Sc2In4AlGaN8 (Amm2); GGA-PBE (remark: doubtful: the cell and its end members may not have kept one structure); excess enthalpy over a mechanical mixture of Cmmm ScIn2GaN4 and Cmmm ScIn2AlN4 -4.683 meV atom⁻¹